Simulation summary

| Compound | Method | Remark | Reaction energy with each species adsorbed separately [eV] |
|---|---|---|---|
| the reaction NH2* → NH* + H* on Al/Cu-terminated θ-CuAl2(101) | optB88-vdW//rev-vdW-DF2 | not checked against measurements | -0.04 |